Crystal	System	Theory	Remark	Result
otherwise H-covered Si(111)	band of the Si-H stretch of SiH3 bonded to Si (one mode per cell) at the reacting site after the step Si2H6(g) → Si2H5* + H* (at two neighbouring top atoms (bare Si and bare Si)), 1.2 nm² cell	r2SCAN+rVV10	not checked against measurements; the product may have lower forms	infrared intensity (per cell, field normal to the surface) 13 km/mol
bare β-Si3N4(0001)	band of the antisymmetric N-C stretch of CH3 bonded to N (mixed with the rock of CH3 bonded to N; one mode per cell) at the reacting site after the step SiMe3(NMe2) → SiMe3* + NMe2*, 1.5 nm² cell	DFT-PBEsol	not checked against measurements; the product may have lower forms	infrared intensity (per cell, field normal to the surface) 0.1 km/mol
AlN(10-10), with one NH2 on each top Al and one H on each top N	band of the N-H stretch of NH bonded to three Al (one mode per cell) at the reacting site before the step N-H* + N-Hf(NH2)3* → (N)2Hf(NH2)2* + NH3 (earlier: HfCl4 binds at N-H and loses Cl as HCl, then NH3 replaces the grafted group's Cl with NH2, releasing HCl (three times)), 0.9 nm² cell	DFT-PBEsol	not checked against measurements; another conformer than in r2SCAN+rVV10	infrared intensity (per cell, field normal to the surface) 2.3 km/mol
amorphous SiO2 with 4.1 OH per nm²	band of the twist of CH2 bonded to C and N (the lower in wavenumber of 2 such; one mode per cell) at the reacting site after the step O-H* + SiMe3(NEt2) → O-SiMe2(NEt2)* + CH4, 1.5 nm² cell	r2SCAN+rVV10	not checked against measurements; one small patch, and a learned potential made the glass; the product may have lower forms	infrared intensity (per cell, field normal to the surface) 1.4 km/mol
bare Ru(0001)	band of the symmetric Ga-C stretch of CH3 bonded to Ga (one mode per cell) at the reacting site after the step GaMe3 → GaMe2* + Me*, 1.0 nm² cell	rev-vdW-DF2	not checked against measurements; the product may have lower forms	infrared intensity (per cell, field normal to the surface) 4.2 km/mol
pristine Ir(111) slab	band of the bend of CH bonded to two C and Pt (the 3rd highest in wavenumber of 4 such; one mode per cell) at the reacting site after the step Pt(MeCp)Me3 → C9H15Pt* + H* (Pt(MeCp)Me3 dissociates at a C-H bond of the ring's methyl), 1.0 nm² supercell	r2SCAN+rVV10	not checked against measurements; the product may have lower forms	infrared intensity (per cell, field normal to the surface) 0.0 km/mol
hydroxylated (001)-oriented monoclinic ZrO2 surface with 7.5 × 10¹⁴ bridging OH/cm²	band of the bend of OH bonded to Mo and two Zr (mixed with the bend of OH bonded to two Zr; the higher in wavenumber of 2 such; one mode per cell) at the reacting site after the step O-H* + MoO2Cl2 → O-MoO2Cl* + HCl, 1.1 nm² supercell	DFT-PBEsol	not checked against measurements; the product may have lower forms; rough, from few k-points	infrared intensity (per cell, summed over both in-plane directions) 74 km/mol
hydroxyl-terminated beta-Ga2O3(010) with 5.8 terminal and 5.8 bridged OH per nm²	band of the antisymmetric Ga-O stretch of OH bonded to two Ga (mixed with the Ga-O stretch of OH bonded to Ga; 8 modes per cell), 1.4 nm² supercell	DFT-PBEsol	not checked against measurements; less sure, as it couples to atoms that were held	infrared intensity (per cell, field normal to the surface) 14 km/mol
hydroxylated α-Al2O3(0001) with a bridging OH density of 15.3 nm⁻²	band of the bend of OH bonded to two Al (the 3rd highest in wavenumber of 7 such; one mode per cell) at the reacting site before the step O-H* + (O)2MoF4* → (O)3MoF3* + HF (earlier: MoF6 binds at O-H and loses F as HF, then the grafted group loses F as HF to another O-H), 1.4 nm² supercell	DFT-PBEsol	not checked against measurements	infrared intensity (per cell, field normal to the surface) 22 km/mol
Si0.5Ge0.5(100) with every dimer's Si capped by OH and its Ge by H, the OH groups on alternate sides of the row	band of the Si-O stretch of OH bonded to Si (2 modes per cell) at the reacting site after the step O-H* + MoO2Cl2 → O-MoO2Cl* + HCl, 1.2 nm² supercell	r2SCAN+rVV10	not checked against measurements; one random arrangement of the alloy; the product may have lower forms	infrared intensity (per cell, field normal to the surface) 46 km/mol
a-InGaZnO4 surface at a coverage of 6.9 OH/nm²	band of the antisymmetric N-C stretch of CH2 bonded to C and N (mixed with the rock of CH3 bonded to C; one mode per cell) at the reacting site before the step O-SiH2(NEt2)* + H2O → O-SiH2(OH)* + HNEt2 (earlier: SiH2(NEt2)2 binds at O-H and loses NEt2 as HNEt2), 1.2 nm² supercell	rev-vdW-DF2	not checked against measurements; one small patch, and a learned potential made the glass	infrared intensity (per cell, field normal to the surface) 6.0 km/mol
pristine Al(111) slab	band of the Al-C stretch of C bonded to Al and O (one mode per cell) at the reacting site after the step Ru(dmbd)(CO)3 → Ru(dmbd)(CO)2* + CO* (dmbd = 2,3-dimethylbutadiene), 1.1 nm² supercell	r2SCAN+rVV10	not checked against measurements; the product may have lower forms	infrared intensity (per cell, field normal to the surface) 0.1 km/mol
pristine Mo(110) slab	band of the rock of CH3 bonded to C (mixed with the C-C stretch of CH3 bonded to C; the highest in wavenumber of 8 such; 2 modes per cell) at the reacting site after the step SiH3(NiPr2) → SiH3* + NiPr2*, 1.1 nm² supercell	r2SCAN+rVV10	not checked against measurements; the product may have lower forms	infrared intensity (per cell, field normal to the surface) 6.8 km/mol
adsorbate-free InP(110)	band of the Hf-P stretch of P bonded to Hf and three In (mixed with the symmetric Hf-Cl stretch of Cl bonded to Hf and In; motion of the slab's own bonds; one mode per cell) at the reacting site after the step HfCl4 → HfCl3* + Cl*, 1.5 nm² supercell	DFT-PBEsol	not checked against measurements; the product may have lower forms	infrared intensity (per cell, field normal to the surface) 2.9 km/mol
hydroxylated (001)-oriented monoclinic HfO2 surface with 7.6 × 10¹⁴ bridging OH/cm²	band of the Mo-O stretch of O bonded to Mo (one mode per cell) at the reacting site before the step O-H* + O-MoO2Cl* → (O)2MoO2* + HCl (earlier: MoO2Cl2 binds at O-H and loses Cl as HCl), 1.1 nm² supercell	DFT-PBEsol	not checked against measurements	infrared intensity (per cell, field normal to the surface) 72 km/mol
pristine Cu(110) slab	band of the antisymmetric C-H stretch of CH3 bonded to Si (6 modes per cell) at the reacting site after the step SiMe3(NMe2) → SiMe3* + NMe2*, 1.1 nm² supercell	rev-vdW-DF2	not checked against measurements; the product may have lower forms	infrared intensity (per cell, field normal to the surface) 16 km/mol
adsorbate-free MgO(100)	band of the C-H stretch of CH3 bonded to N (the highest in wavenumber of 3 such; 2 modes per cell) at the reacting site after the step SiMe3(NMe2) → SiMe3* + NMe2*, 1.4 nm² supercell	rev-vdW-DF2	not checked against measurements; the product may have lower forms	infrared intensity (per cell, field normal to the surface) 4.8 km/mol
bare rutile TiO2(110)	band of the Mo-O stretch of O bonded to Mo and Ti (mixed with the symmetric Mo-O stretch of O bonded to Mo and two Ti; one mode per cell) at the reacting site after the step MoO2Cl2 → MoO2Cl* + Cl*, 1.1 nm² supercell	DFT-PBEsol	not checked against measurements; the product may have lower forms	infrared intensity (per cell, field normal to the surface) 56 km/mol
hydroxylated hexagonal La2O3(0001), with 10.0 OH per nm²	band of the bend of OH bonded to two La and Mo (the lower in wavenumber of 2 such; one mode per cell) at the reacting site after the step O-H* + MoO2Cl2 → O-MoO2Cl* + HCl, 1.2 nm² cell	r2SCAN+rVV10	not checked against measurements; one of several forms of this termination; the product may have lower forms	infrared intensity (per cell, field normal to the surface) 0.5 km/mol
bare W(110)	band of the bend of CH bonded to two C and Ru (the 5th highest in wavenumber of 6 such; 2 modes per cell) at the reacting site after the step RuCp2 → Ru(C5H5)* + C5H5*, 1.1 nm² cell	DFT-PBEsol	not checked against measurements; the product may have lower forms	infrared intensity (per cell, field normal to the surface) 0.1 km/mol
dimerized Ge(100)-(2×1) slab with one Ge–SH and one Ge–H bond per dimer (all Ge–SH on the same side of the row)	band of the rock of CH3 bonded to Si (mixed with the antisymmetric Si-C stretch of CH3 bonded to Si; the 3rd highest in wavenumber of 3 such; 3 modes per cell) at the reacting site after the step S-H* + SiMe3(NMe2) → S-SiMe3* + HNMe2, 1.3 nm² supercell	DFT-PBEsol	not checked against measurements; the product may have lower forms; rough, from few k-points	infrared intensity (per cell, summed over both in-plane directions) 2.8 km/mol
adsorbate-free GaN(10-10)	band of the antisymmetric C-H stretch of CH3 bonded to N (the 2nd highest in wavenumber of 3 such; 12 modes per cell) at the reacting site after the step Hf(NMe2)4 → Hf(NMe2)3* + NMe2*, 1.0 nm² supercell	r2SCAN+rVV10	not checked against measurements; the product may have lower forms	infrared intensity (per cell, field normal to the surface) 79 km/mol